DFT results

* CsSbTeO6 (Imma): r2SCAN meta-GGA average Bader charge of Cs 0.91 e, average Bader charge of Sb 3.16 e, average Bader charge of Te 3.53 e, average Bader charge of O -1.27 e
* CsCu2F7 (C2/c): r2SCAN meta-GGA average Bader charge of Cs 0.96 e, average Bader charge of Cu 1.61 e, average Bader charge of F -0.60 e
* Ca2Sn2S5 (Cmc21): r²SCAN+rVV10 average Bader charge of Ca 1.54 e, average Bader charge of Sn 1.28 e, average Bader charge of S -1.13 e
* Ba6PS4 (Cmcm): r²SCAN+rVV10 average Bader charge of Ba 1.33 e, average Bader charge of P -1.94 e, average Bader charge of S -1.48 e